| Formula | System | Method | Remark | Infrared intensity (per cell, field normal to the surface) [km/mol] |
|---|---|---|---|---|
| OH-terminated amorphous SiO2 (4.1 OH nm⁻²) | band of the O-H stretch of hydrogen-bonded OH bonded to Si (the highest in wavenumber of 3 such; one mode per cell) at the reacting site after the step O-H* + SiMe3(NEt2) → O-SiMe2(NEt2)* + CH4, cell area 1.5 nm² | rev-vdW-DF2 | not checked against measurements; one small patch, and a learned potential made the glass; the product may have lower forms | 12 |
| β-Si3N4(0001) with NH2 and NH coverages of 6.0 and 6.0 nm⁻² | band of the antisymmetric N-H stretch of hydrogen-bonded NH2 bonded to Ru and Si (one mode per cell) at the reacting site after the step Ru(dmbd)(CO)3 → Ru(dmbd)(CO)2* + CO (dmbd = 2,3-dimethylbutadiene), cell area 1.5 nm² | r²SCAN+rVV10 | not checked against measurements; the product may have lower forms | 0.0 |